Computed values

optB88-vdW run on Ag1 Al1 Ga1 Ni1 (space group F4̄3m) finished: mean atomic volume = 14 A^3/atom
MS-PBEl run on Ag4 Al5 Cu1 (space group P6̄m2) finished: mean atomic volume = 16 A^3/atom
HSEsol+SOC run on Au2 In1 Sb1 (space group Pm), +0.75% uniaxial strain along [010] (remark: doubtful: it relaxed to a cell whose proportions differ from the given one's by over 8%) finished: mean atomic volume = 21 A^3/atom
optB88-vdW run on Ag1 Cu1 Sr1 (space group P6̄m2) finished: mean atomic volume = 25 A^3/atom
PET-OMAD-S (machine-learned potential) run on RuGe2 (space group C2/m), at 15 GPa finished: mean atomic volume = 14 A^3/atom
PET-OMAD-S (machine-learned potential) run on As2 Si2 Ta1 V1 (space group P4mm) finished: mean atomic volume = 15 A^3/atom
DFT-LDA run on H3 I1 Rb4 (space group Pm3̄m) finished: mean atomic volume = 34 A^3/atom
mBEEF run on TaSe2F (space group Imma) finished: mean atomic volume = 25 A^3/atom